Computed values

PBEsol gives B20 RuGe (P2$_1$3) an atomic volume of 14 A^3/atom.
r²SCAN+rVV10 gives La$_2$C$_2$F (C2/m) a total magnetic moment per atom of 0.0 μB per atom.
r2SCAN predicts that VPtO$_4$ (Cmmm) has a shear modulus of 112 GPa and a tensile modulus of 295 GPa.
SCAN gives lithium strontium phosphate (P6$_1$) a heat of formation of -3.0 eV atom⁻¹.
r²SCAN+rVV10 gives germanium ditelluride (P$\bar{3}$m1) a shear modulus of 8 GPa and a tensile modulus of 24 GPa.
the RPA on formation and cohesion (on r²SCAN's orbitals) predicts that Rb$_2$GeS$_3$ (C2/m) has a RPA energy of formation ΔE$_f$ of -1.14 eV atom⁻¹.
the RPA on formation and cohesion (on r²SCAN's orbitals) predicts that GaPtTi$_6$ (Pm$\bar{3}$) has an atomisation energy per atom within the random phase approximation (RPA) of 4.94 eV atom⁻¹.
r²SCAN+DMFT at 600 K with a fixed double counting predicts that GaFeMn (P6$_3$/mmc) (double counting: fixed, bands: r2scan, kelvin: 600) has a magnetic-ion PDOS normalized to the total DOS at the poorer DMFT gap edge (0 when the gap is absent or determined by a wide band) of 0.00 %.